When In₂GaAlP₄ in P3m1 (at 8 GPa) is calculated with hybrid DFT (HSE06), the computed band gap is 1.77 eV. Experiment gives Al0.25Ga0.25In0.5P (alloy, F-43m) at ambient pressure a band gap of 2.25 eV (disordered alloy, at direct-indirect crossover composition).
We ran MACE-MPA-0 (machine-learned potential) on Ta2W3V4 in P-3m1 and found that its shear modulus (Hill average) is 63.92 GPa, its Young's modulus (Hill average) is 177.3 GPa, its elastic constant C11 is 342.2 GPa, its elastic constant C12 is 214.5 GPa, its elastic constant C13 is 228.9 GPa and its elastic constant C33 is 331.1 GPa.
When CaAuHg₃ in I4mm (on the lattice of CaAuZn3) is calculated with PET-OMat-S (machine-learned potential) (remark: without LO-TO splitting), the top optical phonon is 254 cm⁻¹.
We ran DFT (LDA) on K₂Li₂SeTe in P4mm (+1.2% uniaxial strain along [110]) and found that its volume is 25.1 Å³ per atom.
When CaZr₂Ir₂ in I4/mmm is calculated with PET-OMAD-S (machine-learned potential), the volume is 21.9 Å³ per atom.
When In₈As₇Sb in P4̄m2 is calculated with DFT-PBEsol, the bulk modulus is 54 GPa.
We ran BLYP on Sn2Ge7Si in Imm2 and found that its volume is 27.8 Å³ per atom.
We ran DFT-PBEsol on K₂BaO₂ in P3̄m1 and found that its lowest optical phonon at the zone centre (negative if imaginary) is 63.02 cm⁻¹, its mean electronic relative permittivity is 3.662, its long-wavelength refractive index (mean over directions) is 1.913 and its birefringence (extraordinary less ordinary index) is -0.037.
We ran DFT (r2SCAN) on NaKAuP in Ama2 (remark: doubtful) and found that its static permittivity is 18.5.
When PbB2SiO6 in R-3 is calculated with hybrid DFT (HSE06), the energy of formation is -2.30 eV per atom.
When Rb2NaLiBr4 in P4mm is calculated with WC, the mean electron mass is 0.38 electron masses.
We ran DFT-PBEsol on CsRbGeBr₄ in I4mm (+1% biaxial strain in the (110) plane) (remark: doubtful) and found that its static permittivity is 32.9.